Computed values

[rev-vdW-DF2] CH3CH2CH2N(CH3)CH3* on Ni/Si-terminated NiSi(111) (remark: this method missed its lab check): E_ad (negative = bound) = -1.45 eV, energy of formation from CH4(g), NH3(g) and H2(g) = 2.39 eV
[rev-vdW-DF2] PF3 adsorbed on CO-precovered Ru(0001) with 5.9 CO per nm², supercell area of 1.02 nm² (remark: this method missed its lab check on clean surfaces): E_ad (negative = bound) = -1.74 eV, coverage-induced change in adsorption energy from the clean surface (positive if weaker) = 0.07 eV
[ωB97M-V//r2SCAN+rVV10] SiMe3(NHSiMe3) adsorbed on hydroxylated bixbyite Y2O3(111), with 3.1 bridging OH per nm², 0.52 intact molecules per nm² (remark: not checked against measurements): energy of adsorption, negative when adsorption is favorable = -1.11 eV
[rev-vdW-DF2] BH3 adsorbed on Ir(111), with a quarter layer of O in fcc hollows (2×2), coverage 0.98 per nm², intact (remark: not checked against measurements; counts from the monomer, though the vapour can be largely dimers; at best metastable, as a reacted form is lower in r2SCAN+rVV10): energy of adsorption, negative when adsorption is favorable = -1.61 eV
[HSE06-D3//r2SCAN+rVV10] Hf(MeCp)2Me(OMe) adsorbed on amorphous HfO2 with 6.7 OH per nm², 0.42 intact molecules per nm² (remark: not checked against measurements; one small patch, and a learned potential made the glass): energy of adsorption, negative when adsorption is favorable = -1.74 eV
[RPBE-D3//r2SCAN+rVV10] Sn(NMe2)4 adsorbed on Ge(100)-(2×1), with one Cl on each dimer atom, coverage 0.78 per nm², intact (remark: not checked against measurements; the gap nearly closes, so it's sensitive to the cell and method; at best metastable, as a reacted form is lower in r2SCAN+rVV10): energy of adsorption, negative when adsorption is favorable = -0.59 eV
[RPBE-D3//r2SCAN+rVV10] CHF3/anatase-TiO2(101), clean surface, 0.86 intact molecules per nm² (remark: not checked against measurements): energy of adsorption, negative when adsorption is favorable = -0.31 eV
[RPBE-D3//r2SCAN+rVV10] CoCp2 adsorbed on α-cristobalite SiO2(101) with 4.9 single silanols per nm², 0.61 intact molecules per nm² (remark: the same calculation in r2SCAN+rVV10 missed its lab check): energy of adsorption, negative when adsorption is favorable = -0.66 eV
[r2SCAN+rVV10] NMe3 adsorbed on bare θ-TaN(0001), ending in Ta, 1.12 intact molecules per nm² (remark: this method missed its lab check; the surface is metastable, as it has a lower form): energy of adsorption, negative when adsorption is favorable = -1.38 eV
[r2SCAN+rVV10] O3/hydroxylated wz-ZnO(0001) with a bridging OH coverage of 5.6 nm⁻², 0.92 intact molecules per nm² (remark: not checked against measurements; the gap nearly closes, so it's sensitive to the cell and method; the slab has an unscreened polarization field; a bond of the surface opens): energy of adsorption, negative when adsorption is favorable = -1.50 eV
[RPA@PBEsol//r2SCAN+rVV10] EtOH adsorbed on amorphous Al2O3 with 7.2 OH per nm², coverage 0.90 per nm², intact (remark: not checked against measurements; one small patch, and a learned potential made the glass; the surface is metastable, as it has a lower form): energy of adsorption, negative when adsorption is favorable = -0.97 eV
[rev-vdW-DF2] phenol adsorbed on TiN(111), with a full layer of NH in the places of the next N, 1.08 intact molecules per nm² (remark: not checked against measurements; an idealized termination): energy of adsorption, negative when adsorption is favorable = -0.48 eV